DFT results

With HSE06-D3(BJ)//r²SCAN+rVV10, we obtain for the ligand transfer F* + Zn(C2H5)2 → C2H5* + ZnF(C2H5), which hands C2H5 to a top Al atom (originally bonded to 2 O and 2 F) on F-covered amorphous Al2O3 (7.2 F atoms/nm²) (1.11 nm² cell) (remark: not checked against measurements; one patch of a glass that a learned potential made; the surface is metastable, as it has a lower form) a reactant adsorption energy before reaction (negative means binding) of -0.84 eV, a reaction energy ΔE = E(separated products) − E(separated reactants) of 0.57 eV, a reaction energy before product desorption, relative to the separated reactants of -0.61 eV and an E_des of the gaseous product of 1.18 eV. With LDA, we obtain for a single layer of Ga2S3 adopting an α-In2Se3-type lattice (at -4% biaxial strain, in a form with sixfold metals and the middle anion off-centre, on the polar form's lattice) (remark: not checked against measurements) an E − E_polar of 45.36 meV per 5-atom cell. Calculations on a pair made of Li on the Al site and S on the N site (Li_Al–S_N) in wurtzite AlN (in its lowest form at each charge) with DD-r²SCAN (remark: not checked against measurements) yield a V_rel (q = +1, E_F = VBM) of 13.4 Å^3, a trace of the relaxation volume tensor for q = +1, E_F at the CBM of 20.4 Å^3, a sensitivity of the defect formation energy to biaxial tensile strain in the (001) plane, charge state +1, electron chemical potential at the VBM of -240 meV/%, a lowest slope of formation energy vs. tensile strain among defect orientations, uniaxial stress along [100], charge +1, Fermi level at the valence band maximum of -90 meV/% and a formation energy change per unit tensile strain under [100] uniaxial stress, highest value over orientations, q = +1, E_F at the valence band maximum of -76 meV/%. Calculations on the removal of one surface atom as Ag(g) on N-covered Ag(111) at a coverage of 13.9 N atoms/nm², starting from the clean surface (0.86 nm² cell) with RPBE//r²SCAN+rVV10 (remark: not checked against measurements; a rebuilt layer, which a real surface needn't reach; an upper bound; the slab may be too thin) yield a lowest-energy removal cost among the sites examined, any ligands taken off the surface of 2.53 eV. With HSE06 ΔSCF on r²SCAN geometries, we obtain for an In atom (neighbours O at 2.06, 2.08, 2.10, 2.18 and 2.18 Å; nearest metal Ga at 3.01 Å; 3.03 Å from the defect) at interstitial H (charge +1; as a hydroxyl; nearest metals In at 2.5 Å, In at 2.6 Å, In at 2.8 Å, Ga at 2.9 Å and In at 3.0 Å) in amorphous indium-gallium oxide (2:1 In:Ga) (remark: not checked against measurements; a learned potential made the glass; includes a lasting rearrangement of the glass; without the cell's charged background, about 0.2 eV higher per unit of positive charge) an In 3d BE shift vs. mean In BE of the defect-free film of -0.26 eV. Calculations on the band of the bend of OH bonded to Hf (one mode per cell) at the reacting site before the step O-H* + Si2Cl6 → O-Si(SiCl3)Cl2* + HCl (SiCl3 = trichlorosilyl) on hydroxylated m-HfO2(-111) surface (OH coverage: 2.3 nm⁻² terminal, 2.3 nm⁻² bridging) (1.3 nm² cell) with PBEsol (remark: such values missed their lab check in r2SCAN+rVV10) yield an ω_harm of 689 cm⁻¹. With PBE0-D3(BJ)//ωB97X-D3(BJ), we obtain for the gas-phase abstraction MoOCl3 + SiCl3 → MoOCl2 + SiCl4 (remark: the same calculation in ωB97M-V missed its lab check on activation energies) an enthalpic barrier at 298 K from infinitely separated reactants along the triplet reaction path of -51.7 kJ/mol. Calculations on Zn on the In site (Zn_In) in InAl3P4 (space group P-43m, cubic) (an ordered alloy) with HSE06 (remark: may be too deep; the host's gap may be too narrow; not checked against measurements) yield a transition level ε(1-/0) measured from the VBM of 0.30 eV and a transition level ε(1-/0) measured down from the CBM of 2.11 eV. With r²SCAN+rVV10, we obtain for one triplet O2 molecule in GeO2 in non-crystalline form (at one cell's lowest site, centred 3.15 Å from the nearest atom of the undisturbed glass, closest contact O to O 3.05 Å, at rest) (remark: a learned potential made the glass; the search can miss sites where the gas takes an electron or reacts) a QTAIM charge of the molecule of -0.01 e, a molecular spin population as a fraction of that of the isolated molecule of 0.99, a bond distance within the molecule of 1.224 Å, a largest shift in position of a host atom of 0.05 Å and a strain energy E_strain of the host glass of 0.00 eV. Calculations on an intermediate of the gas-phase ligand exchange Sc(Me-amd)Cp2 + AlH3 → ScH(Me-amd)Cp + AlH2Cp (singlet, with both the old and the new bonds; Me-amd: N,N'-dimethylacetamidinate) with PW6B95-D3(BJ)//ωB97X-D3(BJ) (remark: not checked against measurements) yield an enthalpy minus the summed enthalpies of the isolated reactants, all at 298 K of -49.0 kJ/mol. With HSE06, we obtain for Ni on the Ta site (Ni_Ta) in LiNbO3-type LiTaO3 a nearest-neighbour Ni–O distance, charge state +3 of 1.75 Å, an off-center distance of the Ni dopant, charge state +3 of 0.54 Å, a nearest-neighbour Ni–O distance, charge state +2 of 1.78 Å, an off-center distance of the Ni dopant, charge state +2 of 0.46 Å, a nearest-neighbour Ni–O distance, charge state +1 of 1.81 Å and an off-center distance of the Ni dopant, charge state +1 of 0.33 Å. With HSE06, we obtain for an O vacancy with 2 N replacing 2 neighboring O near the a-SiO2/a-InGaZnO4 interface (model 2) (2.3 Å into the amorphous InGaZnO4 from interface 1) (remark: one site in one model; the glass itself may hold the carrier; involves a charge at which two N have bonded as N2 or its anion; the defect moves or rebonds away from this site; includes a wider rearrangement of the stack; an unsure charge correction; its depth differs with its charge; this method missed its lab check) a (+5/0) charge transition level above the VBM of amorphous InGaZnO4 of 2.48 eV. Calculations on a pair made of Cl on the O site and Ta on the Zr site (Cl_O–Ta_Zr) in monoclinic ZrO2 (space group P21/c, monoclinic) (in its lowest form at each charge) with HSE06 (remark: the supercell may bias an open shell's anisotropy; not checked against measurements) yield a minimum principal component of the elastic dipole tensor for q = 0 (positive = expansive) of -1.4 eV, an intermediate eigenvalue of the elastic dipole tensor in charge state 0 (positive for lattice expansion) of 3.1 eV and a maximum eigenvalue of the elastic dipole tensor P_ij for q = 0 (positive = expansive) of 18.1 eV. Calculations on a Ga atom (bonded to 4 O; 3.07 Å from the defect) at an O vacancy with one H 2.0 Å away (charge -1; as H on metal; the missing O was bonded to 3 In; the metals nearest to the vacant site are In at 1.7 Å, In at 1.7 Å, In at 2.2 Å, Ga at 3.6 Å and Ga at 3.6 Å) in amorphous In-Ga-Zn-O (In:Ga:Zn = 3:1:2) with r2SCAN (remark: such values missed their lab check; a learned potential made the glass; metals trap two of the electrons, and in HSE06 such forms are almost never as stable as charge +1) yield a nuclear quadrupole coupling constant C_Q of ⁷¹Ga of -12.1 MHz and a quadrupolar asymmetry of 0.37. Calculations on an O atom (bonded to 3 In; 3.66 Å from the defect) at an O vacancy holding two H (charge +2; as one H on metal and a hydroxyl; the missing O was bonded to 3 In; nearest metals In at 2.0 Å, In at 2.1 Å, In at 2.3 Å, Zn at 3.4 Å and In at 3.6 Å) in amorphous indium-zinc oxide (5:1 In:Zn) with LAK on r²SCAN geometries (remark: such values missed their lab check; a learned potential made the glass) yield an oxygen-17 quadrupolar coupling C_Q of 4.42 MHz. With RPBE//rev-vdW-DF2, we obtain for atomic H adsorbed on Ni/Si-terminated NiSi(111) precovered with 1.9 dmap per nm² (1.54 nm² cell, dmap: 1-dimethylamino-2-propoxide) (remark: the same calculation in rev-vdW-DF2 missed its lab check on clean surfaces; the layer rearranges into a lower form than its reference; the clean surface's cell may differ in width) a ΔE_ads relative to the clean surface (positive = weaker adsorption) of 0.01 eV.